Calculated properties

We ran DFT-HSE06 on a complex of niobium incorporated on the hafnium sublattice and interstitial fluorine (Nb(Hf)–Fᵢ) in monoclinic HfO₂ [#14] (lowest-energy structure taken separately for each charge) (remark: the supercell may bias an open shell's anisotropy; it may have changed its form; not checked against measurements) and found that its ΔE_form (+2% biaxial strain, (001) plane, q = -1, EF at VBM) is -28 meV.